crystal & space group & case & method & remark & result \\
\hline
hydroxylated m-ZrO$_{2}$($\bar{1}$11) slab with 4.5 bridge-bonded OH per nm² of surface & - & C atom (bonded to O and Ru; one of 3 alike) of intact adsorbed tricarbonyl(1,3-cyclohexadiene)ruthenium, coverage 0.75 per nm² & HSE06 ΔSCF on r²SCAN+rVV10 geometries & not checked against measurements & core-level C 1s binding-energy shift (relative to C bonded to O and Ru in gaseous Ru(chd)(CO)3) -0.55 eV \\
C (carbon) & Fd$\bar{3}$m & substitutional iron, charge 0, atom: C with 3 C at 1.51 Å and 1 Fe at 1.74 Å, 1.7 Å from the defect & r²SCAN ΔSCF & such values missed their lab check; one k-point can split like atoms by about 0.3 eV & C 1s core-level binding energy shift from the defect-free crystal -1.33 eV; initial-state contribution to the C 1s core-level shift relative to the perfect crystal -1.04 eV; screening contribution to the C 1s binding-energy shift with respect to the pristine crystal -0.29 eV \\
4H-silicon carbide & - & defect pair of a substitutional arsenic impurity at the silicon site and a substitutional fluorine impurity at the carbon site, 4H polytype, charge +2, on the C site with 4 Si at 1.89 Å and the Si site with 4 C at 1.89 to 1.90 Å, atom: C with 3 Si at 1.88 to 1.89 Å and 1 As at 1.98 Å, 2.0 Å from the defect & r²SCAN ΔSCF & such values missed their lab check & carbon 1s core-electron binding energy minus its value at the same site in the defect-free lattice 1.00 eV; C 1s core-level binding energy shift relative to the average over C sites in the perfect crystal 0.98 eV; initial-state C 1s binding-energy shift with respect to the corresponding site in the pristine crystal 1.22 eV; screening contribution to the C 1s binding-energy shift with respect to the corresponding site in the pristine crystal -0.22 eV \\
(101)-oriented α-cristobalite SiO$_{2}$ with a single-silanol surface concentration of 4.9 × 10¹⁴ cm⁻² & - & C atom (in C9H22O4V; bonded to 3 H and C; one of 6 alike) of the adsorbed product of the step O-H* + VO(OiPr)3 → O-V(OH)(OiPr)3*, coverage 0.61 per nm² & r²SCAN ΔSCF on r²SCAN+rVV10 geometries & not checked against measurements; the product may have lower forms & core-level C 1s binding-energy shift (relative to C bonded to 3 H and C in gaseous VO(OiPr)3) 0.04 eV; initial-state part of the C 1s shift (relative to C bonded to 3 H and C in gaseous VO(OiPr)3) 0.59 eV; final-state (screening) part of the C 1s shift (relative to C bonded to 3 H and C in gaseous VO(OiPr)3) -0.55 eV \\